Computed values

At the DFT-r2SCAN level, a (010) slab of GaMg4Sr [Cmcm, no. 63] (top layer half a plane of Mg, then Mg) shows an isotropic part of the surface stress tensor (positive for tension) of -0.1 N/m.
At the DFT-r2SCAN level, a (001) slab of Ca2O6SbSc [P2_1/c, no. 14] (top layer 2 O, then ScSb and, on the other side, top layer Ca2O2, then 2 O) shows a surface energy averaged over both terminations of 1.39 J/m², an occupied surface-state energy relative to the VBM of 0.55 eV, an unoccupied surface-state depth (Ec − Ess) of 1.26 eV and an average tensile surface stress (τ11 + τ22)/2 of 0.9 N/m.